With SevenNet-l3i5 (machine-learned potential), we obtain for Sn2TiSiO8 in I-4m2 an energy of formation of -2.09 eV per atom.

With LDA, we obtain for scandium orthophosphate in #82 an energy of formation of -3.09 eV per atom.

With PBE+U, we obtain for Co$_{4}$Ni$_{3}$O$_{12}$Tb in #204 an energy of formation of -1.48 eV per atom.

With GGA-PBE, we obtain for B$_{2}$MnW$_{2}$ in #55 an energy of formation of -0.41 eV per atom.

With GGA-PBE, we obtain for Ba$_{2}$CaO$_{9}$Sn$_{3}$ in #38 an energy of formation of -2.13 eV per atom.

With r²SCAN+D3(BJ), we obtain for PbTe$_{4}$Zn$_{3}$ in #156 (remark: doubtful: it includes the strain energy of another functional's geometry) an energy of formation of -0.41 eV per atom.

Calculations on C$_{3}$NbTa$_{5}$ in #8 with GGA-PBEsol yield an energy of formation of -0.65 eV per atom.

Calculations on TaW in #166 with GGA-PBEsol (remark: doubtful: it includes the strain energy of another functional's geometry) yield an energy of formation of 0.43 eV per atom.